Computed values

Q: What does DD-PBE0 on HSE06 geometries give for La on Zr's site next to Ta on Zr's site in monoclinic ZrO2 in P21/c (charge +1, spin 1/2, about C1 symmetry, nucleus: Zr with 7 O at 2.03 to 2.27 Å, 2.27 Å from the atom with the most spin) (remark: not checked against measurements; a lower, rearranged state exists)?
A: The quadrupolar coupling constant of ⁹¹Zr is -22.8 MHz.

Q: What does r²SCAN on HSE06 geometries give for Al on Hf's site next to Al on Hf's site in HfZrO4 in Pc (polar orthorhombic phase, Hf and Zr in alternate (001) planes, charge -1, spin 1/2, about C1 symmetry, nucleus: Zr with 7 O at 2.03 to 2.33 Å, 2.22 Å from the atom with the most spin) (remark: this charge is never the stable one)?
A: The quadrupolar coupling constant of ⁹¹Zr is -32.9 MHz and the spin density integrated over the atom's Voronoi cell is -0.008 electrons.